DFT results

crystal  case  method  remark  energy of the transition state less that on the clean surface, both relative to the gas [eV]
reaction Ru(hfac)2(CO)2* + O* → Ru(hfac)(CO)2* + CF3C(O)2CHC(CF3)O* on Ru(0001) precovered with 5.0 O per nm²  1.59 nm² cell, hfac: hexafluoroacetylacetonate  rev-vdW-DF2  this method missed its lab check on clean surfaces' barriers; only an estimate, as no saddle converged; the clean surface's cell may differ in width; the clean surface's value is doubtful; it binds differently on the clean surface  2.06